Simulation summary

According to r²SCAN + transition-state theory with a kT/h prefactor, Si dangling bond back-bonded to two Si and one O near the Al2O3/Si(001) interface (0.6 Å into the Si from interface 2, the lower (001) face of Si against Al2O3, total charge 0, reaction: Si-H → H in one of that atom's back bonds) (remark: one path at one site in one model; the same calculation in HSE06 missed its lab check) has an order of magnitude, log10(k/s⁻¹), of the forward rate with zero-point vibrational energy correction at 125 °C of -12.0 and an order of magnitude, log10(k/s⁻¹), of the forward rate with zero-point vibrational energy correction at 400 °C of -1.6.
According to HISS + transition-state theory with a kT/h prefactor, near-interfacial V_O in Si0.75Ge0.25(001)/SiO2/HfO2 (Si0.75Ge0.25 pseudomorphic to Si) (0.3 Å into the Si0.75Ge0.25 from interface 1, the upper (001) face of Si0.75Ge0.25 against SiO2, total charge 0, reaction: Si-Si + H2O → Si-OH + H-Si) (remark: one path at one site in one model; the molecule starts bonded to another atom; not checked against measurements) has an order of magnitude, log10(k/s⁻¹), of the forward rate with zero-point vibrational energy correction at 125 °C of -29.5 and an order of magnitude, log10(k/s⁻¹), of the forward rate with zero-point vibrational energy correction at 400 °C of -11.9.